crystal; case; method; remark; activation barrier from the adsorbed reactant [eV]; energy of the transition state relative to the gas-phase reactant [eV]
CH3CH(CH3)OH* decomposition to CH3C(CH3)OH* and H* on the (110) face of molybdenum carrying 2.3 acetylacetonate groups per square nanometer; 1.75 nm² cell, acac: acetylacetonate; r2SCAN+rVV10//rev-vdW-DF2; "the same calculation in rev-vdW-DF2 missed its lab check on clean surfaces' barriers; the layer has a lower arrangement that the search missed; the barrier may be too high, as the path starts above the reactants' lowest state"; 1.16; 0.32